Computed values

La4Pd3Rh in P-1 / HSE / density of electronic states g(E) within roughly 0.4 eV on either side of the Fermi level 0.571 states/eV per atom
Sc8Cd3Ag in C2/m, shear strain of +2.25% between the [010] and [100] directions / mBEEF / density of electronic states g(E) within roughly 0.4 eV on either side of the Fermi level 1.298 states/eV per atom
ZrNbSe3Te in Pm, -1.5% equibiaxial strain in (001) / MS-PBEl / density of electronic states g(E) within roughly 0.4 eV on either side of the Fermi level 0.473 states/eV per atom
CuSn2Sb3 in Cm, -1% biaxial strain in the (001) plane / GGA-PBEsol / density of electronic states g(E) within roughly 0.4 eV on either side of the Fermi level 0.239 states/eV per atom / strain energy 1.991 meV per atom / average in-plane stress (tensile positive) -0.975 GPa
Rb2CrCl2Br2 in I4/mmm, ISPIN = 1 / r²SCAN / density of electronic states g(E) within roughly 0.4 eV on either side of the Fermi level 0.861 states/eV per atom
Y3TaCo8 in R3m / r²SCAN / density of electronic states g(E) within roughly 0.4 eV on either side of the Fermi level 0.840 states/eV per atom / spin polarization around the Fermi energy -34.66 % / largest local magnetic moment (spin contribution) 1.355 μB
TaAlW2Mo2 in I4/mmm / HSEsol / density of electronic states g(E) within roughly 0.4 eV on either side of the Fermi level 0.709 states/eV per atom
TiHf2TaO8 in C222 / DFT-LDA (remark: not the ground state) / density of electronic states g(E) within roughly 0.4 eV on either side of the Fermi level 0.394 states/eV per atom / spin polarization around the Fermi energy 54.95 % / largest local magnetic moment (spin contribution) 0.573 μB
WSb2 in Pa-3 / WC / density of electronic states g(E) within roughly 0.4 eV on either side of the Fermi level 1.455 states/eV per atom
Hf4WSe6Te4 in P3m1 / rev-vdW-DF2 / density of electronic states g(E) within roughly 0.4 eV on either side of the Fermi level 0.323 states/eV per atom
Fe2Pd12ZnHg in I4/mmm, ISPIN = 1 / r²SCAN / density of electronic states g(E) within roughly 0.4 eV on either side of the Fermi level 1.354 states/eV per atom
Hf2Zr2C2SeS in P3m1, P3m1 site ordering, fraction of unlike pairs = 5% / rSCAN / density of electronic states g(E) within roughly 0.4 eV on either side of the Fermi level 0.207 states/eV per atom
Ba3RuS6 in R-3c / AM05 / density of electronic states g(E) within roughly 0.4 eV on either side of the Fermi level 0.905 states/eV per atom
Cu2ZnPbTe4 in Aem2 / HSE / density of electronic states g(E) within roughly 0.4 eV on either side of the Fermi level 0.291 states/eV per atom
Sc8AsP5Se2 in Immm, at the lattice parameters of Sc8AsP5S2 / GGA-PBEsol / density of electronic states g(E) within roughly 0.4 eV on either side of the Fermi level 0.244 states/eV per atom
RhCu11 in C2/m / BLYP / density of electronic states g(E) within roughly 0.4 eV on either side of the Fermi level 0.395 states/eV per atom